Calculated properties

Q: What does r²SCAN give for Ag$_2$O$_3$ (Fdd2)?
A: The electron Fröhlich coupling constant is 0.156, the electron polaron binding energy is 9.8 meV, the electron polaron effective mass is 0.94 m₀ and the mean energy of the longitudinal polar phonons is 62 meV.

Q: What does r2SCAN+rVV10 and r2SCAN give for In$_2$S$_2$Te (I4$_1$md)?
A: The electron Fröhlich coupling constant is 0.715, the electron polaron binding energy is 18 meV, the electron polaron effective mass is 0.26 m₀ and the mean energy of the longitudinal polar phonons is 25 meV.